Calculated properties

| Crystal | Symmetry | System | Functional | Remark | Result |
|---|---|---|---|---|---|
| AlN | P6₃mc | ordered Ga-for-Al substitution (1 per 8 Al sites), wurtzite structure, neutral Al7GaN8 cell of symmetry P3m1, in tension along [0001], other stresses relaxed | HSE06 on r2SCAN geometries | on a coarse k-mesh that may miss the band edges | energy gap Eg at the strain where the r2SCAN stress is largest (top of the filled states to bottom of the empty states, vanishing if the solute adds free electrons or holes) 3.44 eV |
| H at the Σ7 STGB (boundary plane (213̄0), tilt axis [0001]) in hcp Ru | - | interstitial, 3.28 solute atoms per nm² | PBEsol + Landauer transport | the same calculation in r2SCAN missed its lab check on pure metals' clean boundaries | segregation-induced change in GB specific resistance 0.014 fΩ m²; Sharvin-corrected specific resistance 0.594 fΩ m²; ⟨R⟩, average electron reflection probability 46.4 %; area-normalized Landauer conductance 0.7810 ×10¹⁵ S/m² |
| 4H-SiC | P63mc | F on C's site next to interstitial O, 4H polytype, charge 0, spin 1/2, on the quasi-cubic site of C, about Cs symmetry, nucleus: Si with 4 C at 1.88 to 1.92 Å, 2.85 Å from the atom with the most spin, mean of 2 alike | PBEsol on HSE06 geometries | probably depends on the cell's size; the isotropic part lacks core polarization | isotropic hyperfine interaction with the ²⁹Si nucleus -27.5 MHz; anisotropic part b of the silicon-29 hyperfine interaction (where A∥ = a + 2b) -2.26 MHz |
| amorphous SiO₂ network averaging 1/6 OH group per Si atom (model stoichiometry Si₃₆O₇₅H₆) | - | reaction Si-O + HCl → Si-Cl + H-O of one molecule with one Si-O bond, at one 1.61 Å bond picked for a low transition state, with the attacked Si bonded to 4 O, and the leaving O to 2 Si at an angle of 140° to the bond, at the transition state | r2SCAN+rVV10 | the glass is a bond-switching model; the highest of 2 saddles; a higher saddle may lie on the way | QTAIM charge of the attacked Si center 3.19 e; Bader charge on the leaving O atom -1.45 e; Bader charge on the Cl atom of the molecule -0.75 e; Bader charge on the transferred H atom 0.64 e |
| a Si dangling bond (backed by one Ge, one O and one Si) near the interface of HfO2/SiO2 on Si0.75Ge0.25(001) strained to Si | - | 0.6 Å into the Si0.75Ge0.25 from interface 1, the upper (001) face of Si0.75Ge0.25 against SiO2, total charge 0, reaction: Si• + H2 → Si-H + H | r2SCAN+rVV10 + transition-state theory with a kT/h prefactor | one path at one site in one model; the released atom ends up bonded, not free; the same calculation in HSE06 missed its lab check | decadic logarithm of the forward rate constant in 1/s, corrected for zero-point energy, at 125 °C 4.1; decadic logarithm of the forward rate constant in 1/s, corrected for zero-point energy, at 400 °C 7.9 |
| surface reaction MoO(C₂H₅)Cl₃_ads → MoOCl₃_ads + C₂H₅_ads over Mo(110) | - | - | optB88-vdW//rev-vdW-DF2 | the same calculation in rev-vdW-DF2 missed its lab check; only an estimate, as no saddle converged | activation barrier relative to the adsorbed reactant 0.36 eV |
| fluorinated alpha-Al₂O₃(0001), 15.3 F/nm² | - | ligand transfer F* + Si(CH3)3(NMe2) → NMe2* + SiF(CH3)3, which hands NMe2 to a top Al atom (originally bonded to 3 O and 3 F), 1.37 nm² cell | r2SCAN+rVV10 | not checked against measurements; a surface atom is also pulled from its site; the product has a lower form | reaction energy from the separated reactants to the separated products 2.44 eV; E_des(product) 0.89 eV |
| Ge-H cleavage reaction between the HF₂⁻ anion and SiGe in aqueous media (cluster model: Ge(SiH₃)₃-H) | - | 3 further explicit waters, etchant at 1 mol/L, direct path with no adduct | PBE0-D3(BJ)/SMD//B3LYP-D4 | this method missed its lab check; the change with temperature is unreliable; ωB97M-V's barriers for Ge and SiGe are far above those from measured etch rates | base-10 logarithm of the per-bond Eyring rate in s⁻¹ at 80 °C and an etchant concentration of 1 mol L⁻¹ -9.5 |
| cubic BAs | - | aluminum-for-boron substitution, neutral, 1e20 defects/cm³ | HSE06 (partly with r2SCAN force constants) + T-matrix and Boltzmann transport | the same calculation in r2SCAN missed its lab check | mode-averaged phonon-defect scattering rate at ν = 1.5 THz 0.17 ns⁻¹; mode-averaged phonon-defect scattering rate at ν = 2 THz 0.58 ns⁻¹; mode-averaged phonon-defect scattering rate at ν = 3 THz 5.0 ns⁻¹; mode-averaged phonon-defect scattering rate at ν = 4 THz 90 ns⁻¹; mode-averaged phonon-defect scattering rate at ν = 6 THz 64 ns⁻¹; mode-averaged phonon-defect scattering rate at ν = 8 THz 29 ns⁻¹ |
| OH⁻-mediated Si–Si scission of SiH₃-SiH₃ (a cluster representing silicon) in aqueous medium | - | 3 further explicit waters, etchant at 1 mol/L, associative path | ωB97M-V/SMD//B3LYP-D4 | this method missed its lab check | in vacuo electronic energy contribution to the free energy of activation at 25 °C -68.0 kJ mol⁻¹; solvation part of ΔG_act (continuum model, T = 25 °C) 54.2 kJ mol⁻¹; ZPE contribution to ΔG‡ at 25 °C 12.8 kJ mol⁻¹; thermal enthalpy term in the activation free energy at 25 °C -3.3 kJ mol⁻¹; -TΔS term in the Gibbs free energy barrier at 25 °C 54.7 kJ mol⁻¹ |
| NbSi2 | P6222 | P on Si's site | PBEsol + defect scattering theory | not checked against measurements | Δρ0,avg/c in the dilute limit 4.41 μΩ cm per at.% |
| a free-standing (001) film of 6 cation layers cut from tetragonal (P42/nmc) HfO2 | - | indexed on a 3.6 × 3.6 × 5.2 Å cell, with 4 H2O taken up on each face per 25 Å² cell | LDA on r2SCAN+rVV10 geometries | not checked against measurements; the film left that phase as it relaxed, and what it became depends on the search | slab energy in excess of the bulk crystal and free H₂O at 0 K, divided by the total area of both surfaces -2.071 J/m^2; total energy referenced to the bulk monoclinic (P21/c) crystal and isolated H₂O molecules at T = 0 K -433.1 meV per cation |
| amorphous Ga-Zn oxide (Ga:Zn = 2:1) | - | Ga atom (neighbours O at 1.82, 1.83 and 1.87 Å; H at 1.71 Å; nearest metal Ga at 2.82 Å; 1.68 Å from the defect) at an O vacancy holding one H (charge 0; as H on metal; the missing O was bonded to 3 Ga; nearest metals Ga at 1.7 Å, Ga at 1.9 Å, Ga at 2.2 Å, Zn at 3.1 Å and Ga at 3.1 Å) | HSE06 on r2SCAN geometries | a learned potential made the glass; this form is never the stable one in HSE06 | l = 0 component of the spin population in the atom's PAW augmentation sphere 0.004 electrons; l = 1 projected spin population in the atom's PAW augmentation sphere 0.016 electrons; d contribution to the atomic spin moment inside the PAW sphere 0.018 electrons |
| Ge(111) with a single hydrogen atom chemisorbed on each first-layer germanium atom | - | etch step (*Ge)3GeH + NH3(g) → (*Ge)2GeH(NH2) + *GeH (NH3 breaking the Ge-Ge back bond), 1.25 nm² cell | r2SCAN+rVV10 | not checked against measurements | E_ads = E(surface + reactant) − E(surface) − E(reactant) -0.14 eV; E(product) − E(separated reactants) 1.20 eV |
| Cl substituting for Al at the coincidence interface of RuAl(110) with Ti(0001) | - | substituting on the most compressed Al site, one solute atom per 1.26 nm², matched at 10:18 surface cells, rotated by 5.3°, Ti strained by -2.2% and -4.2% | r²SCAN | not checked against measurements; an idealized interface, with no sites tried inside the Ti | bulk-to-segregation-site energy difference for the solute, substitutional in bulk RuAl as reference (negative = exothermic segregation) -0.21 eV |
| amorphous SiO2 with 4.1 OH per nm² | - | reaction O-H* + Mo(cht)(CO)3 → O-Mo(CO)3(cht·H)* (Mo(cht)(CO)3 = tricarbonyl(cycloheptatriene)molybdenum) at a full inhibitor layer of butylphosphonic acid (bound by BuPO3H2 + OH* → PC4H10O3* + H2O; 3.4 per nm²), less one molecule per cell,, 1.45 nm² cell, gas at 10 Pa | transition-state theory on ωB97M-V//r2SCAN+rVV10 | not checked against measurements; one patch of a glass that a learned potential made; the product can fall back, so it assumes a further step that takes 1 s; the slab has a lower form; with estimated vibrations | log10 of the site-normalized net reaction rate in s⁻¹ at 150 °C, with competing channels neglected -19.2; log10 of the site-normalized net reaction rate in s⁻¹ at 250 °C, with competing channels neglected -18.2; log10 of the site-normalized net reaction rate in s⁻¹ at 350 °C, with competing channels neglected -17.6 |
| zinc-blende Si₀.₅Ge₀.₅ | F4̄3m | palladium-for-silicon substitution, an ordered alloy, net spin 1 μB at charge -1 and 0 μB at charge -2 | HISS | the spin is unsure; this method missed its lab check | (-1/-2) CTL above the VBM 1.25 eV; (-1/-2) CTL below the CBM 0.10 eV |
| Cl-covered Si(110) | - | reaction AsH3(g) + Cl* → AsH2* + HCl(g) (exchange with a surface group; the two bonds swap partners) at a surface Si atom, 1.25 nm² cell | transition-state theory on rev-vdW-DF2//r2SCAN+rVV10 | not checked against measurements; includes the strain of a crowded layer | log10 of the gas-surface reaction rate per available site (s⁻¹) at a reactant partial pressure of 1 Torr and 400 °C -20.8; log10 of the gas-surface reaction rate per available site (s⁻¹) at a reactant partial pressure of 1 Torr and 600 °C -15.6; log10 of the gas-surface reaction rate per available site (s⁻¹) at a reactant partial pressure of 1 Torr and 800 °C -12.3; log10 of the gas-surface reaction rate per available site (s⁻¹) at a reactant partial pressure of 1 Torr and 1000 °C -10.0 |
| m-ZrO₂ (010) slab in vacuum (P21/c, 6 cation layers) | - | with 2 × (O replaced by 2 F) on each face per 27 Å² cell | PBEsol on r2SCAN+rVV10 geometries | not checked against measurements | surface energy (mean of both faces, relative to the crystal and free HF and H2O at 0 K) -1.02 J/m^2; E_rel w.r.t. bulk monoclinic P21/c, HF(g) and H₂O(g) at 0 K -285.7 meV per cation; E_sub per substitution of 2 F for one O on the pristine slab, using HF and producing H₂O (negative when energetically favoured) -1.970 eV; magnitude of the vacuum potential step across the slab 0.00 eV |
| the gas-phase reaction AlCl2(O2CH) → AlHCl2 + CO2 | - | - | ωB97M(2)//PBE0-D3(BJ) | not checked against measurements | single-step barrier height in enthalpy at 298 K 188.1 kJ mol⁻¹ |
| a stack of MoSe2, MoSe2 and WSe2 (bottom to top) in AbA CaC BcB stacking | - | sites lettered from the bottom, anions in capitals, strained to a common lattice | rev-vdW-DF2 with spin-orbit coupling | not checked against measurements | layer 2 character of the conduction-band minimum (bottom layer = 1) 54 %; layer 3 character of the conduction-band minimum (bottom layer = 1) 22 % |
| wurtzite GaN | P6₃mc | interstitial rhodium, net spin 2 μB at charge +1 and 1 μB at charge 0 | HISS | such values missed their lab check | reorganization energy in charge state +1, from the optimized geometry of charge state 0 1.04 eV; reorganization energy in charge state 0, from the optimized geometry of charge state +1 1.87 eV |
| elementary step CH₃CHCH* → CH₃CCH* + H* on the Si-terminated (011) surface of PtSi (axes b < a < c) | - | - | r2SCAN+rVV10//rev-vdW-DF2 | not checked against measurements | reaction energy at infinite separation of the adsorbed species -0.20 eV |
| loss of F⁻ from BF₂(OH) on gas-phase electron attachment to leave neutral BF(OH) | - | - | r2SCAN-D4//ωB97X-D3(BJ) | not checked against measurements | 0 K thermochemical limit for the reaction 3.79 eV |
| the Σ79 (10 7 3)[-111] symmetric tilt grain boundary in bcc W | - | - | RPBE | the same calculation in r2SCAN missed its lab check | GB energy 2.440 J/m^2 |
| monolayer α-In₂Se₃ (tetrahedral side down) atop monolayer α-In₂Se₃ (tetrahedral side up) in the AcBbA BcCaB arrangement | - | under a vertical pressure of 1 GPa, sites lettered from the bottom, anions in capitals | HSE06-D3(BJ) on r2SCAN+rVV10 geometries | not checked against measurements; a layer's own planes slip at some shifts, so it may keep its form only by symmetry | dipole potential step (upper vacuum relative to lower vacuum) -0.1 mV |
| amorphous In-Ga oxide (In:Ga = 1:2) | - | Ga atom (neighbours O at 1.83, 1.90, 2.01, 2.03 and 2.07 Å; nearest metal Ga at 2.98 Å; 2.09 Å from the defect) at an O vacancy (charge +1; the missing O was bonded to 1 In and 3 Ga; nearest metals Ga at 2.1 Å, In at 2.1 Å, Ga at 2.2 Å, Ga at 2.4 Å and Ga at 3.2 Å) | LAK on r2SCAN geometries | a learned potential made the glass; it may ionize in a larger cell; this form is never the stable one in HSE06 | l = 0 component of the spin population in the atom's PAW augmentation sphere 0.006 electrons; l = 1 projected spin population in the atom's PAW augmentation sphere 0.004 electrons; d contribution to the atomic spin moment inside the PAW sphere 0.001 electrons |
| TiBr₄(ads) → TiBr₃(ads) + Br(ads) on Si-terminated C54-phase TiSi₂(111) | - | - | optB88-vdW//rev-vdW-DF2 | the same calculation in rev-vdW-DF2 missed its lab check | activation barrier relative to the adsorbed reactant 0.23 eV; transition-state energy relative to the gas-phase reactant -0.75 eV |
| InN | P6₃mc | Te_N at the (0001) I2 stacking fault, charge +1 | r²SCAN | - | Bader charge on Te at the site closest to the fault plane -0.72 e; distance between tellurium and its closest atom, for Te on the site nearest the fault plane 2.681 angstrom; Bader charge of Te far from the fault -0.74 e; Te nearest-neighbour distance far from the fault plane 2.685 angstrom |
| Sn on In's site with added H near the interface of amorphous HfO2 on amorphous In2O3 | - | 3.0 Å into the amorphous In2O3 from interface 1 | r²SCAN | one site in one model; one charge is only metastable; the glass itself may hold the carrier; the same calculation in HSE06 missed its lab check | E(+3/+2) − EV, with EV of amorphous In₂O₃ -0.36 eV |
| Si nitride Si-N scission by HF (Si(NH₂)₂F-NH₂ cluster, aqueous phase) | - | 3 further explicit waters, etchant at 1 mol/L, associative path | DLPNO-CCSD(T)/CBS//B3LYP-D4 plus ωB97M-V/SMD solvation | this method missed its lab check; the change with temperature is unreliable; ωB97M-V's Si-N barriers are far below those from measured etch rates | base-10 logarithm of the per-bond Eyring rate in s⁻¹ at 80 °C and an etchant concentration of 1 mol L⁻¹ 7.8 |
| fcc Ir(111) / D022 Al3Nb(112) junction | - | listed from the bottom up, matched at 13:3 surface cells, strained by up to 2.2%, each crystal's close-packed rows turned from the last one's by 21° | RPBE | the same calculation in r2SCAN missed its lab check; an idealized interface | Wa for Al₃Nb over Ir 3.63 J/m^2 |